Computed values

O2Sn (space group C2/m, no. 12) (NM calculation) was studied in r2SCAN+rVV10, where its E_f equals -1.8 eV atom⁻¹. As measured, O2Sn (tetragonal, P42/mnm) has a formation enthalpy of -581 kJ/mol (293 K). Within r2SCAN, La10Dy2Al3Sn (space group P4/mmm) is found to have a volume of 31 Å³ per atom.